Calculated properties

compound & symmetry & system & functional & remark & result \\
\hline
aluminium oxide & R$\bar{3}$c & cleavage along the (10$\bar{1}$0) plane, corundum lattice, split between atomic layers spaced by 1.15 Å, exposing oxygen on each side & r2SCAN & - & traction at a rigid opening displacement of 0.15 Å 32.4 GPa; traction at a rigid opening displacement of 0.3 Å 49.2 GPa; traction at a rigid opening displacement of 0.45 Å 55.6 GPa; traction at a rigid opening displacement of 0.52 Å 56.2 GPa; traction at a rigid opening displacement of 0.6 Å 55.5 GPa; traction at a rigid opening displacement of 0.8 Å 50.0 GPa \\
the reaction NH* + O* → OH* + N* on N-terminated ε-TaN(10-11) & - & - & harmonic transition-state theory on r2SCAN+rVV10//rev-vdW-DF2 & the same calculation in rev-vdW-DF2 missed its lab check on barriers; a much lower path may exist & log10 of the forward rate coefficient in s⁻¹ per surface site at 200 °C, for unit coverages of the reactants -8.8; log10 of the forward rate coefficient in s⁻¹ per surface site at 300 °C, for unit coverages of the reactants -5.0; log10 of the forward rate coefficient in s⁻¹ per surface site at 400 °C, for unit coverages of the reactants -2.4; base-10 logarithm of the per-site reverse rate constant in s⁻¹ at 300 °C and unit coverages 4.6 \\
an isolated pair of neutral He and Ru atoms & - & lowest electronic state found, relative to the separate atoms & scalar-relativistic Hartree-Fock & not checked against measurements & pair interaction energy at an interatomic distance of 0.7 Å 69.46 eV; pair interaction energy at an interatomic distance of 0.8 Å 42.91 eV; pair interaction energy at an interatomic distance of 0.9 Å 27.17 eV; pair interaction energy at an interatomic distance of 1 Å 17.46 eV; pair interaction energy at an interatomic distance of 1.1 Å 11.39 eV; pair interaction energy at an interatomic distance of 1.2 Å 7.588 eV \\
vapor-phase elimination of atomic Br from SnBr$_4$ to give SnBr$_3$ & - & - & CCSD(T)//ωB97X-D3(BJ) & not checked against measurements & bond cleavage energy at 0 K 2.97 eV \\
Ni(iPr-amd)2 adsorbed on Si-terminated NiSi2(111) & - & iPr-amd: N,N'-diisopropylacetamidinate & detailed balance with unit sticking on rev-vdW-DF2 & this method missed its lab check on binding energies & desorption rate constant at 200 °C, log10(k/s⁻¹) -11.0; desorption rate constant at 300 °C, log10(k/s⁻¹) -5.3; desorption rate constant at 400 °C, log10(k/s⁻¹) -1.4 \\
TiN(111) with a complete NH monolayer at the would-be N positions & - & C atom (in C6H18HfN3; bonded to 3 H and N; one of 6 alike) of the adsorbed product of the step N-H* + Hf(NMe2)4 → N-Hf(NMe2)3* + HNMe2, adsorbate coverage of 1.08 per nm² & PBEsol ΔSCF on r2SCAN+rVV10 geometries & not checked against measurements; an idealized termination; the product may have lower forms; the hole is probably overscreened in this small cell & C 1s CLS (reference: C bonded to 3 H and N in gaseous Hf(NMe2)4, adsorbate-free surface WF added) -2.63 eV \\
Ru(0001) (clean surface) & - & reaction MoO2Cl2 → MoOCl2* + O* at a full inhibitor layer of butylphosphonic acid (bound by BuPO3H2 → PC4H10O3* + ½ H2; 5.7 per nm²), in-plane cell area 1.57 nm², pressure of the gas 10 Pa & transition-state theory on optB88-vdW//r2SCAN+rVV10 & not checked against measurements; an inhibitor lifts off the surface, over an unknown barrier; from a constrained structure, not a true saddle; includes a rearrangement of the surface; other bonds change too; the adsorbed precursor is ionized, so this holds only at about one per cell; the inhibitors move aside, over an unknown barrier; the product can fall back, so it assumes a further step that takes 1 s; the reference layer relaxed to a lower form; the top may be a constrained point on the way into the layer; with estimated vibrations & log10 of the net rate per site in s⁻¹ at 250 °C, for this reaction in the absence of competing ones -11.8; log10 of the net rate per site in s⁻¹ at 400 °C, for this reaction in the absence of competing ones -11.6; log10 of the net rate per site in s⁻¹ at 550 °C, for this reaction in the absence of competing ones -12.0 \\
reaction of the F⁻ anion with the silicon nitride model compound Si(NHSiH$_3$)$_3$-NH$_2$ to break the Si–N bond under aqueous conditions & - & 3 extra explicit H2O, [etchant] = 1 M, associative pathway & r2SCAN-D4/SMD//B3LYP-D4 & this method missed its lab check & G(reactant complex) − G(separated reactants) at 25 °C 21.0 kJ mol⁻¹; ΔG of TS1 for Si-F bond formation at 25 °C with respect to the separate reactants 47.2 kJ mol⁻¹; relative free energy ΔG of the adduct IM1 at 25 °C (separated reactants taken as zero) 33.7 kJ mol⁻¹; Gibbs free energy of the second intermediate (adduct) relative to the separated reactants at 25 °C 22.0 kJ mol⁻¹; relative Gibbs energy of TS3 (Si-N scission, 25 °C, separated reactants = 0) 51.7 kJ mol⁻¹; ΔG of the product complex vs. separated reactants (25 °C) -23.4 kJ mol⁻¹ \\
OH/H-terminated Si(100)-(2×1) (one of each per dimer, all OH on the same side of the dimer row) & - & C atom (in C6H16HfN2; bonded to 2 H, N and C; one of 2 alike) of the adsorbed product of the step O-H* + O-Hf(NEtMe)3* → (O)2Hf(NEtMe)2* + HNEtMe (earlier: Hf(NEtMe)4 binds at O-H and loses NEtMe as HNEtMe), adsorbate coverage of 0.85 per nm² & r2SCAN ΔSCF on r2SCAN+rVV10 geometries & its lab check passed, but had no case like this; the product may have lower forms & E$_B$(C 1s) (adsorbate-free surface E$_{vac}$ = 0, calibrated to one experimental line) 290.29 eV \\
monoclinic ZrO2 & P21/c & Pd on Zr's site, in its lowest form at each charge & HSE06 & not checked against measurements & ε(0/-1) − E$_v$ 2.31 eV; pressure coefficient of the (0/-1) charge transition level with respect to the valence band edge 27 meV/GPa; rate of change with pressure of E$_C$ − E$_T$ for the (0/-1) level -31 meV/GPa \\
β-ZrF4(100) with one added ZrF4 unit & - & reaction Zr* + 4 F* + 3 Hhfac(g) → ZrF(hfac)3(g) + 3 HF(g) at the added Zr atom (originally bonded to 6 F), 1.54 nm² cell & HSE06-D3(BJ)//r2SCAN+rVV10 & r2SCAN+rVV10 missed its lab check on which materials etch & overall reaction energy, normalized per atom removed 1.26 eV \\
clean InN(0001)-2×2 with In adatoms & - & reaction GaCl(g) → GaCl* (adsorption of a growth species), 1.30 nm² cell & RPBE//r2SCAN+rVV10 & not checked against measurements; a bond of the slab itself opens; includes a rearrangement of the surface; its electronic state is in doubt & energy of the adsorbed system relative to the separated surface and adsorbate -1.09 eV \\